First-principles data

formula & case & method & result \\
\hline
ligand redistribution MoF$_5$(g) + BCl$_3$(g) → MoClF$_4$(g) + BCl$_2$F(g) & - & ωB97M-V//ωB97X-D3(BJ) & Eckart-barrier tunneling enhancement factor at the highest saddle point at 100 °C 1; Eckart-barrier tunneling enhancement factor at the highest saddle point at 200 °C 1; Eckart-barrier tunneling enhancement factor at the highest saddle point at 300 °C 1; Eckart-barrier tunneling enhancement factor at the highest saddle point at 400 °C 1 \\
the gas-phase protolysis WCl4F2 + HF → WCl3F3 + HCl & - & ωB97M-V//ωB97X-D3(BJ) & Eckart-barrier tunneling enhancement factor at the highest saddle point at 100 °C 1.2; Eckart-barrier tunneling enhancement factor at the highest saddle point at 200 °C 1.1; Eckart-barrier tunneling enhancement factor at the highest saddle point at 300 °C 1.1; Eckart-barrier tunneling enhancement factor at the highest saddle point at 400 °C 1 \\
ligand redistribution SiBr$_3$CH$_3$(g) + Al(CH$_3$)$_3$(g) → SiBr$_2$(CH$_3$)$_2$(g) + Al(CH$_3$)$_2$Br(g) & - & ωB97M-V//ωB97X-D3(BJ) & Eckart-barrier tunneling enhancement factor at the highest saddle point at 100 °C 1; Eckart-barrier tunneling enhancement factor at the highest saddle point at 200 °C 1; Eckart-barrier tunneling enhancement factor at the highest saddle point at 300 °C 1; Eckart-barrier tunneling enhancement factor at the highest saddle point at 400 °C 1 \\
insertion channel of the gas-phase SiHCl + SiH$_2$I$_2$ reaction leading to SiH$_2$ClSiHI$_2$ & - & ωB97M-V//ωB97X-D3(BJ) & Eckart-barrier tunneling enhancement factor at the highest saddle point at 100 °C 1; Eckart-barrier tunneling enhancement factor at the highest saddle point at 200 °C 1; Eckart-barrier tunneling enhancement factor at the highest saddle point at 300 °C 1; Eckart-barrier tunneling enhancement factor at the highest saddle point at 400 °C 1 \\
formation of PtO(CH$_3$)$_2$(CO) and N$_2$ from Pt(CH$_3$)$_2$(CO) and N$_2$O by gas-phase O-atom transfer & - & ωB97M-V//ωB97X-D3(BJ) & Eckart-barrier tunneling enhancement factor at the highest saddle point at 100 °C 1.4; Eckart-barrier tunneling enhancement factor at the highest saddle point at 200 °C 1.2; Eckart-barrier tunneling enhancement factor at the highest saddle point at 300 °C 1.1; Eckart-barrier tunneling enhancement factor at the highest saddle point at 400 °C 1.1 \\
gas-phase protolysis PtH(CH3)(cod) + H2 → PtH2(cod) + CH4 & cod: 1,5-cyclooctadiene & ωB97M-V//ωB97X-D3(BJ) & Eckart-barrier tunneling enhancement factor at the highest saddle point at 100 °C 1.9; Eckart-barrier tunneling enhancement factor at the highest saddle point at 200 °C 1.5; Eckart-barrier tunneling enhancement factor at the highest saddle point at 300 °C 1.3; Eckart-barrier tunneling enhancement factor at the highest saddle point at 400 °C 1.2 \\
gas-phase reaction SiH$_3$OCH$_3$ + H$_2$ → SiH$_4$ + CH$_3$OH & - & ωB97M-V//ωB97X-D3(BJ) & Eckart-barrier tunneling enhancement factor at the highest saddle point at 100 °C 3.2; Eckart-barrier tunneling enhancement factor at the highest saddle point at 200 °C 1.9; Eckart-barrier tunneling enhancement factor at the highest saddle point at 300 °C 1.5; Eckart-barrier tunneling enhancement factor at the highest saddle point at 400 °C 1.4 \\
the gas-phase protolysis TaCp(CO)4 + N2H4 → Ta(NH2NH)(CO)4 + CpH & - & ωB97M-V//ωB97X-D3(BJ) & Eckart-barrier tunneling enhancement factor at the highest saddle point at 100 °C 1.8; Eckart-barrier tunneling enhancement factor at the highest saddle point at 200 °C 1.4; Eckart-barrier tunneling enhancement factor at the highest saddle point at 300 °C 1.3; Eckart-barrier tunneling enhancement factor at the highest saddle point at 400 °C 1.2 \\
the gas-phase protolysis Ru(OH)2F3 + H2O → Ru(OH)3F2 + HF & - & ωB97M-V//ωB97X-D3(BJ) & Eckart-barrier tunneling enhancement factor at the highest saddle point at 100 °C 1.4; Eckart-barrier tunneling enhancement factor at the highest saddle point at 200 °C 1.3; Eckart-barrier tunneling enhancement factor at the highest saddle point at 300 °C 1.2; Eckart-barrier tunneling enhancement factor at the highest saddle point at 400 °C 1.1 \\
the gas-phase ligand exchange GeCl4 + BBr3 → GeBrCl3 + BBr2Cl & - & ωB97M-V//ωB97X-D3(BJ) & Eckart-barrier tunneling enhancement factor at the highest saddle point at 100 °C 1; Eckart-barrier tunneling enhancement factor at the highest saddle point at 200 °C 1; Eckart-barrier tunneling enhancement factor at the highest saddle point at 300 °C 1; Eckart-barrier tunneling enhancement factor at the highest saddle point at 400 °C 1 \\
ligand redistribution Ta(CH$_3$)$_3$Cl$_2$(g) + GeH$_4$(g) → TaH(CH$_3$)$_2$Cl$_2$(g) + GeH$_3$CH$_3$(g) & - & ωB97M-V//ωB97X-D3(BJ) & Eckart-barrier tunneling enhancement factor at the highest saddle point at 100 °C 1.1; Eckart-barrier tunneling enhancement factor at the highest saddle point at 200 °C 1; Eckart-barrier tunneling enhancement factor at the highest saddle point at 300 °C 1; Eckart-barrier tunneling enhancement factor at the highest saddle point at 400 °C 1 \\
gas-phase oxidative addition Cu(hfac) + SiH2Cl2 → Cu(SiH2Cl)(hfac)Cl & hfac: hexafluoroacetylacetonate & ωB97M-V//ωB97X-D3(BJ) & κ(Eckart, 100 °C) at the highest triplet-path TS 1; κ(Eckart, 200 °C) at the highest triplet-path TS 1; κ(Eckart, 300 °C) at the highest triplet-path TS 1; κ(Eckart, 400 °C) at the highest triplet-path TS 1 \\